DFT results

Crystal, Symmetry, Case, Theory, Result
Hf6S10TeSe, -, isolated sheet, PBE, lattice constant a 7.385 Å; lattice constant b 9.740 Å; mean distance to the nearest neighbour 2.572 Å; height between the outermost atoms 3.408 Å; shortest distance from Te to its first shell of neighbours 2.903 Å; longest distance from Te to its first shell of neighbours 2.916 Å
magnesium zinc oxide (MgZn3O4), "Cm, no. 8", -0.5% uniaxial strain along [001], PBEsol, lattice constant a 11.80 Å; lattice constant b 3.262 Å; lattice constant c 5.581 Å; density 4.987 g/cm³; mean distance to the nearest neighbour 1.968 Å; shortest distance from Mg to its first shell of neighbours 1.959 Å
WVS2Se2, "P3m1, no. 156", -1% biaxial strain in the (0001) plane, PBE+D3(BJ), lattice constant a 3.183 Å; lattice constant c 12.28 Å; density 7.042 g/cm³; mean distance to the nearest neighbour 2.412 Å; shortest distance from W to its first shell of neighbours 2.403 Å; longest distance from W to its first shell of neighbours 2.527 Å
europium praseodymium aluminum oxide (Eu2PrAlO5), "Cmc21, no. 36", -, PBE+U, lattice constant a 7.629 Å; lattice constant b 13.13 Å; lattice constant c 5.838 Å
WNb3S7Se, "P3m1, no. 156", +1% biaxial strain in the (0001) plane, PBE+D3(BJ), lattice constant a 3.308 Å; lattice constant c 24.05 Å; density 5.579 g/cm³; mean distance to the nearest neighbour 2.467 Å; shortest distance from S to its first shell of neighbours 2.440 Å; longest distance from S to its first shell of neighbours 2.469 Å
GaAlPAs, "R3m, no. 160", -1% biaxial strain in the (11-20) plane, PBEsol, lattice constant a 3.910 Å; lattice constant c 19.08 Å; density 3.962 g/cm³; mean distance to the nearest neighbour 2.370 Å; shortest distance from Ga to its first shell of neighbours 2.348 Å; longest distance from Ga to its first shell of neighbours 2.422 Å
GeSi5N8, I-4, +2% biaxial strain in the (001) plane, PBEsol, lattice constant a 6.632 Å; lattice constant c 6.405 Å; density 3.833 g/cm³; mean distance to the nearest neighbour 1.761 Å; shortest distance from Ge to its first shell of neighbours 1.844 Å; longest distance from Ge to its first shell of neighbours 1.844 Å
hafnium zirconium carbide (Hf5Zr2C7), "I4/mmm, no. 139", -1% biaxial strain in the (001) plane, PBEsol, lattice constant a 3.238 Å; lattice constant c 32.48 Å; density 11.30 g/cm³; mean distance to the nearest neighbour 2.289 Å; shortest distance from C to its first shell of neighbours 2.289 Å; longest distance from C to its first shell of neighbours 2.335 Å